Simulation summary

Within hybrid DFT (HSE06), BaZnO2 (barium zincate) in P3121 is found to have a clamped-ion dielectric permittivity ε(∞) of 3.60, a frequency of the lowest-lying optic mode at the zone centre of 71 cm^-1 and a wavenumber of the highest vibrational mode at the Brillouin zone center with TO–LO splitting of 629 cm^-1.

Pu6NpO12 in R-3 was studied in DFT (r2SCAN), where its net magnetization equals 1.6 μB/atom.

Within r²SCAN with independent particles and HSE06's gap, at long wavelengths, Rh2O3(II)-type indium(III) oxide is found to have a Δn(ω→0) in the IPA of 0.015 and a n(0) (IPA) of 2.05. Experiment gives In2O3 (cubic, Tl2O3 type, Ia-3) a refractive index of 2.08 (at 589.3 nm).

Ho3NTe3 in P21/c was studied in Meep, on r²SCAN with the gap of HSE06, where its extinction ratio of the wire grid at 193 nm equals 24.3 dB and its wire-grid polarizer transmittance at 193 nm equals 29 %.

Within r²SCAN+rVV10, from the optical spectrum, CuSc3Si2 in Pnma is found to have a ħω_p (Drude) of 1.88 eV.

Th2Zn17-type Al2Fe15Sm2 was studied in Meep, on r²SCAN, where its extinction ratio of the wire grid at 248 nm equals 20.9 dB and its wire-grid polarizer transmittance at 248 nm equals 45 %.

Within DFT (r2SCAN), SbO3H in Fdd2 is found to have a B_0 of 100 GPa.

the RhBO3 (10-14) surface in R-3c was studied in DFT (r2SCAN), where its VBM depth below vacuum equals 6.3 eV.